DFT results

| Crystal | Functional | Remark | Result |
|---|---|---|---|
| single ruthenium adatom on ruthenium (0001) with antimony on a quarter of the top-layer lattice sites | transition-state theory on PBEsol | not checked against measurements; functionals disagree on its spin; the added element's arrangement is assumed; the prefactor is assumed, and may be tenfold off | adatom-surface atom exchange rate per path at 25 °C 0.76 s⁻¹; adatom-surface atom exchange rate per path at 100 °C 250 s⁻¹; adatom-surface atom exchange rate per path at 250 °C 180000 s⁻¹; adatom-surface atom exchange rate per path at 400 °C 7.1e+06 s⁻¹ |
| single Ta atom adsorbed on Rh(110) | transition-state theory on r2SCAN+rVV10 with PBEsol's prefactor | this method missed its lab check on barriers; the adatom is metastable, as it's lower once it enters or rearranges the surface; the slab's magnetism may be an artefact; the prefactor is assumed, and may be tenfold off | adatom-surface atom exchange rate per path at 25 °C 3.8e+07 s⁻¹; adatom-surface atom exchange rate per path at 100 °C 3.2e+08 s⁻¹; adatom-surface atom exchange rate per path at 250 °C 3.7e+09 s⁻¹; adatom-surface atom exchange rate per path at 400 °C 1.4e+10 s⁻¹ |
| single adatom of Co on Ta(110) with one quarter of its top-layer sites taken by Ir | transition-state theory on PBEsol with r2SCAN+rVV10's prefactor | not checked against measurements; the added element's arrangement is assumed; the prefactor is assumed, and may be tenfold off | adatom-surface atom exchange rate per path at 25 °C 82 s⁻¹; adatom-surface atom exchange rate per path at 100 °C 12000 s⁻¹; adatom-surface atom exchange rate per path at 250 °C 3.5e+06 s⁻¹; adatom-surface atom exchange rate per path at 400 °C 8.2e+07 s⁻¹ |
| single Ti adatom on Cu(110) with both in-plane lattice constants reduced by 3% | transition-state theory on PBEsol with r2SCAN+rVV10's prefactor | not checked against measurements; the adatom is metastable, as it's lower once it enters or rearranges the surface; the prefactor is assumed, and may be tenfold off; only a scale, as the barrier is under 3 kT | adatom-surface atom exchange rate per path at 100 °C 2.2e+11 s⁻¹; adatom-surface atom exchange rate per path at 250 °C 4.6e+11 s⁻¹; adatom-surface atom exchange rate per path at 400 °C 6.8e+11 s⁻¹ |
| single aluminum adatom on aluminum (111) with magnesium on a quarter of the top-layer lattice sites | transition-state theory on PBEsol with r2SCAN+rVV10's prefactor | not checked against measurements; the added element's arrangement is assumed; the prefactor is assumed, and may be tenfold off | adatom-surface atom exchange rate per path at 25 °C 3.3 s⁻¹; adatom-surface atom exchange rate per path at 100 °C 1100 s⁻¹; adatom-surface atom exchange rate per path at 250 °C 770000 s⁻¹; adatom-surface atom exchange rate per path at 400 °C 3e+07 s⁻¹ |
| single W atom adsorbed on Mg(0001) | transition-state theory on PBEsol with r2SCAN+rVV10's prefactor | the same calculation in r2SCAN+rVV10 missed its lab check on barriers; the adatom is metastable, as it's lower once it enters or rearranges the surface; the prefactor is assumed, and may be tenfold off; only a scale, as the barrier is under 3 kT | adatom-surface atom exchange rate per path at 25 °C 2.5e+11 s⁻¹; adatom-surface atom exchange rate per path at 100 °C 3.5e+11 s⁻¹; adatom-surface atom exchange rate per path at 250 °C 5.1e+11 s⁻¹; adatom-surface atom exchange rate per path at 400 °C 6.2e+11 s⁻¹ |
| single Pt atom adsorbed on Ni(110) | transition-state theory on r2SCAN+rVV10 with RPBE's prefactor | this method missed its lab check on barriers; the prefactor is assumed, and may be tenfold off | adatom-surface atom exchange rate per path at 25 °C 3000 s⁻¹; adatom-surface atom exchange rate per path at 100 °C 170000 s⁻¹; adatom-surface atom exchange rate per path at 250 °C 1.6e+07 s⁻¹; adatom-surface atom exchange rate per path at 400 °C 2.1e+08 s⁻¹ |